Simulation summary

| Formula | Functional | Remark | Energy relative to the free gas (dissociated) [eV] |
|---|---|---|---|
| complex of one Cl2 molecule with a free-standing hexagonal BN monolayer whose pore (one missing six-atom ring) is lined by 6 H atoms, one per rim atom | r²SCAN+rVV10 | r2SCAN+rVV10 missed its lab check on the few such cases measured; bonds of the sheet break open; the molecule pulls one of the sheet's atoms from its place; HCl comes free of the sheet; one such state, which may not be the lowest | -2.66 |
| one Cl2 molecule interacting with a free-standing graphene sheet with a ring hexavacancy whose 6 edge atoms are each bonded to one H atom | HSE06-D3(BJ) on r²SCAN+rVV10 geometries | r2SCAN+rVV10 missed its lab check on the few such cases measured; Cl comes free of the sheet; one such state, which may not be the lowest | -0.42 |